Simulation summary

compound, space group, case, theory, Seebeck coefficient at 600 K (doping 1e+18 per cm³) [μV/K], Seebeck coefficient at 600 K (doping 1e+19 per cm³) [μV/K], Seebeck coefficient at 600 K (doping 1e+20 per cm³) [μV/K], Seebeck coefficient at 600 K (doping 1e+21 per cm³) [μV/K]
CsPb(CO3)F, P-6m2, holes, r2SCAN + SOC, 639, 441, 249, 84
ordered GaSb0.5P0.5, No. 122, electrons, HSE06 + SOC, -602, -405, -220, -88